Relaxed structures from a DFT study of Cl on Te's site next to interstitial H in CdTe (F-43m)

They can include metastable forms, forms that only their symmetry keeps from distorting, and reference structures, such as a clean host or a free molecule. Many lattices were held, and may come from another functional. Learned potentials proposed many of the starting structures, and made any amorphous part.

A supercell with the defect (108 Cd, 1 Cl, 1 H and 107 Te atoms), relaxed in r2SCAN:
217
Lattice="0 0 19.6721 0 19.6724 0 -19.6724 0 0" pbc="T T T"
Cd -13.105 0.003 0.005
Cd -16.454 3.234 0.046
Cd -3.264 3.266 0.011
Cd -6.5 6.56 0.003
Cd -9.911 9.764 0.007
Cd -3.265 9.849 0.005
Cd -16.428 9.863 0.007
Cd -19.668 13.128 0.007
Cd -6.592 13.089 0.004
Cd -16.385 16.4 0.006
Cd -9.838 16.396 -0.002
Cd -3.285 16.356 0.013
Cd -6.498 19.616 0.017
Cd -0.028 19.643 0.006
Cd -9.557 3.19 0.058
Te -11.608 7.968 1.411
Te -11.444 1.706 1.573
Te -1.637 4.919 1.647
Te -18.045 8.2 1.643
Te -8.245 11.43 1.618
Te -14.745 11.46 1.633
Te -1.633 11.489 1.648
Te -4.948 14.733 1.644
Te -18.016 14.752 1.648
Te -11.477 14.751 1.633
Te -14.745 18.04 1.647
Te -8.198 18.031 1.643
Te -18.091 1.603 1.676
Te -4.901 1.626 1.653
Te -14.832 4.869 1.699
Te -8.118 4.948 1.689
Te -4.894 8.213 1.656
Te -1.655 18.003 1.654
Cd -13.089 9.704 3.146
Cd -9.845 0.033 3.245
Cd -9.911 6.565 3.206
Cd -13.104 3.275 3.277
Cd -6.515 3.266 3.317
Cd -0.03 3.273 3.307
Cd -16.428 6.566 3.306
Cd -3.265 6.563 3.292
Cd -6.582 9.83 3.272
Cd -0.001 9.844 3.286
Cd -16.372 13.105 3.281
Cd -9.857 13.087 3.271
Cd -3.293 13.111 3.284
Cd -19.665 16.381 3.289
Cd -13.107 16.394 3.278
Cd -6.577 16.38 3.29
Cd -16.4 19.664 3.288
Cd -3.278 19.652 3.3
Te -11.513 11.404 4.847
Te -14.745 1.631 4.912
Te -8.198 1.637 4.918
Te -1.654 1.624 4.948
Te -18.049 4.908 4.936
Te -11.474 4.916 4.913
Te -4.899 4.926 4.942
Te -14.745 8.191 4.903
Te -8.245 8.176 4.872
Te -1.634 8.206 4.932
Te -18.024 11.478 4.921
Te -4.942 11.471 4.913
Te -8.226 14.738 4.914
Te -1.646 14.748 4.922
Te -14.74 14.751 4.919
Te -18.029 18.02 4.932
Te -4.936 18.02 4.929
Te -11.467 18.052 4.899
Cd -6.592 6.562 6.531
Cd -16.372 9.84 6.548
Cd -9.857 9.829 6.529
Cd -13.095 13.085 6.526
Cd -13.107 0.001 6.558
Cd -16.384 3.273 6.553
Cd -9.837 3.278 6.558
Cd -3.289 3.268 6.589
Cd -19.669 6.565 6.571
Cd -13.119 6.55 6.554
Cd -3.294 9.842 6.553
Cd -19.669 13.115 6.557
Cd -6.577 13.114 6.555
Cd -16.377 16.388 6.566
Cd -9.852 16.395 6.553
Cd -3.285 16.387 6.563
Cd -19.664 19.664 6.572
Cd -6.576 19.661 6.568
Te -18.014 1.631 8.202
Te -11.477 1.645 8.202
Te -4.945 1.633 8.215
Te -14.755 4.918 8.199
Te -8.201 4.918 8.197
Te -1.632 4.915 8.198
Te -18.016 8.205 8.195
Te -11.477 8.191 8.194
Te -4.948 8.201 8.176
Te -14.739 11.477 8.194
Te -8.227 11.471 8.18
Te -1.647 11.48 8.19
Te -18.03 14.755 8.197
Te -11.491 14.754 8.196
Te -4.936 14.753 8.195
Te -14.739 18.034 8.203
Te -8.224 18.034 8.209
Te -1.645 18.028 8.202
Cd -19.66 3.275 9.829
Cd -13.115 3.288 9.845
Cd -16.385 6.564 9.842
Cd -9.838 6.556 9.838
Cd -3.285 6.57 9.798
Cd -19.666 9.848 9.823
Cd -13.107 9.836 9.836
Cd -6.578 9.847 9.822
Cd -16.377 13.125 9.83
Cd -9.852 13.111 9.837
Cd -3.285 13.121 9.829
Cd -19.667 16.397 9.838
Cd -6.575 16.394 9.836
Cd -3.289 19.667 9.839
Cd -16.368 0.003 9.852
Cd -9.854 0.004 9.861
Cd -6.589 3.273 9.859
Cd -13.094 16.425 9.867
Te -4.889 4.906 11.443
Te -1.655 8.212 11.446
Te -14.74 1.649 11.499
Te -1.627 1.629 11.462
Te -8.24 1.655 11.515
Te -18.037 4.925 11.47
Te -11.47 4.919 11.487
Te -14.745 8.204 11.483
Te -8.198 8.2 11.474
Te -18.029 11.49 11.463
Te -11.467 11.456 11.495
Te -4.936 11.486 11.462
Te -14.739 14.761 11.477
Te -8.224 14.766 11.477
Te -1.645 14.76 11.47
Te -18.02 18.033 11.475
Te -4.937 18.034 11.477
Te -11.51 18.103 11.545
Cd -6.577 0.003 13.117
Cd -16.405 3.281 13.111
Cd -3.259 3.272 13.099
Cd -13.104 6.563 13.118
Cd -6.5 6.574 13.059
Cd -0.028 6.565 13.084
Cd -16.4 9.846 13.105
Cd -9.845 9.803 13.148
Cd -3.279 9.858 13.094
Cd -19.664 13.13 13.105
Cd -13.107 13.117 13.115
Cd -6.577 13.125 13.103
Cd -16.368 16.41 13.117
Cd -9.854 16.419 13.119
Cd -3.29 16.397 13.109
Cd -19.664 19.67 13.112
Cd -9.903 3.262 13.187
Cd -13.078 0.136 13.25
Te -4.887 1.618 14.734
Te -8.092 4.879 14.678
Te -1.635 4.917 14.747
Te -14.799 4.967 14.729
Te -18.09 8.233 14.717
Te -4.902 8.21 14.741
Te -14.745 11.469 14.746
Te -1.655 11.505 14.739
Te -18.014 14.759 14.746
Te -4.945 14.771 14.748
Te -1.627 18.019 14.744
Te -18.037 1.642 14.757
Te -11.443 8.129 14.822
Te -8.199 11.475 14.753
Te -11.477 14.759 14.76
Te -14.74 18.055 14.764
Te -8.239 18.072 14.77
Te -11.6 1.867 14.983
Cd -16.452 6.604 16.348
Cd -9.558 6.613 16.308
Cd -9.903 0.071 16.377
Cd -19.668 3.289 16.402
Cd -6.499 3.269 16.384
Cd -3.265 6.569 16.381
Cd -13.103 9.835 16.388
Cd -6.516 9.875 16.381
Cd -0.029 9.865 16.386
Cd -16.384 13.111 16.387
Cd -9.837 13.116 16.393
Cd -3.289 13.147 16.382
Cd -19.66 16.387 16.389
Cd -13.116 16.402 16.402
Cd -6.589 16.417 16.387
Cd -16.405 19.669 16.395
Cd -3.259 19.658 16.387
Cd -13.287 3.616 16.733
Cl -10.543 4.81 17.928
Te -8.091 1.56 17.995
Te -1.635 1.632 18.032
Te -18.022 4.921 18.035
Te -4.885 4.916 18.031
Te -1.637 8.204 18.034
Te -14.83 8.256 17.983
Te -18.049 11.493 18.022
Te -11.474 11.47 18.031
Te -4.899 11.499 18.041
Te -14.755 14.756 18.032
Te -8.201 14.754 18.033
Te -1.632 14.755 18.03
Te -18.038 18.027 18.04
Te -11.471 18.043 18.034
Te -4.888 17.999 18.021
Te -14.801 1.614 18.083
H -13.346 4.949 18.069
Te -8.119 8.245 18.065
Cd -13.366 6.274 19.389
Cd 0.001 6.552 19.666
Cd -13.12 13.111 19.665
